- AlGaTeS (P3m1, trigonal): r2SCAN+D3(BJ) (remark: doubtful) CBM effective mass 0.51 m0
- InPdCu (C2/m, monoclinic): PBEsol longitudinal wave speed c_L in a polycrystal 4.242 km/s, transverse wave speed c_T in a polycrystalline solid 1.836 km/s, Debye temperature Θ_D from the average sound velocity 248.1 K
- MoNbVP₃ (R3, rhombohedral), biaxially strained by -1.6% in the (0001) plane: HSE06 calculated energy band gap 0.00 eV
- HfRh6Ga (P4/mmm): LAK electronic density of states near the Fermi level (within about 0.2 eV) 0.726 states/eV per atom
- Al3PSb2 (P3m1), -0.8% uniaxial strain along [0001]: r²SCAN (remark: without LO-TO splitting) highest phonon wavenumber at q = 0 (without LO–TO splitting) 442 cm-1
- Cs3SO4Cl (P-43m): PBEsol calculated E_g (direct) 3.907 eV
- Sn2SiGeSe6 (R3): AM05 electronic density of states near the Fermi level (within about 0.4 eV) 0.402 states/eV per atom, mixing enthalpy with respect to R3̄ SnGeSe₃ and R3̄ SnSiSe₃ 8.862 meV atom⁻¹
- ZnCu₂SiS₂Se₂ (C2, monoclinic): r²SCAN ΔH_f -0.58 eV per atom
- In3AlSb2As2 (C2): HSE06 lattice parameter a 13.83 Å, b 6.230 Å, lattice parameter c 6.223 Å, calculated density 5.283 g/cm³, average nearest-neighbour interatomic distance 2.596 Å, ∠(a, c) of the conventional cell 116.3 deg
- tetragonal silicon disulfide (I4̄2d, tetragonal), biaxially strained by +1.6% in the (100) plane: HSE06 calculated E_g (direct) 4.421 eV
- MgRh2PtB (P4/mmm): AM05 ΔH_f -0.44 eV per atom
- SnAl₂ZnO₆ (P3̄m1, trigonal), biaxially strained by +1.6% in the (0001) plane: MACE-MPA-0+D3(BJ) (machine-learned potential) elastic strain energy 5.300 meV atom⁻¹, mean biaxial stress (tension positive) 4.544 GPa
- PdAu₆ (P4/mmm, tetragonal): LDA calculated energy band gap 0.00 eV
- KAuTe2 (P4/mbm): PBEsol B_0 20 GPa
- ZrZnK₂S₄ (P2/m, monoclinic): vdW-DF3-opt1 (remark: without LO-TO splitting) highest phonon wavenumber at q = 0 (without LO–TO splitting) 327 cm-1
- GaAl3As3Sb (P3m1): SevenNet-0+D3(BJ) (machine-learned potential) lowest zone-center optical phonon frequency (negative if imaginary) 41.57 cm-1
- CuNa₄KO₂Se (P4/mmm, tetragonal): LDA ΔH_f -1.20 eV per atom
- CuAgBa₂S₄ (P4/mmm, tetragonal): HSE06 B_0 52 GPa
- Sr₂BN₂I (R3̄m, rhombohedral): LDA CBM effective mass 0.37 m0
- GaAlZn₄Y₆ (C2/m, monoclinic): r²SCAN average volume per atom 22.8 Å3/atom
- AlIn₂Sc₃N₆ (P2/m, monoclinic): r²SCAN calculated energy band gap 1.39 eV
- HgAt₂ (P4₂/nmc, tetragonal): rVV10 Voigt–Reuss–Hill shear modulus 5.49 GPa, aggregate Young's modulus Y (VRH) 14.97 GPa, C11 30.07 GPa, C12 9.91 GPa, C13 16.01 GPa, C33 20.44 GPa
- Ga3AlP2Sb2 (P3m1), on the lattice of Ga3AlP2As2: WC electronic density of states near the Fermi level (within about 0.2 eV) 0.054 states/eV per atom
- CdNaCsO₂ (C2/m, monoclinic): CAM-B3LYP calculated E_g (direct) 5.645 eV